Computed values

formula	symmetry	functional	refractive index at 589 nm (nearly perpendicular to the ab plane)	refractive index at 589 nm (at 23° from a)	refractive index at 589 nm (at 22° from b)
Cs2Ba2PuO6	#12	r2SCAN shifted to the HSE06 gap	1.83	1.90	1.93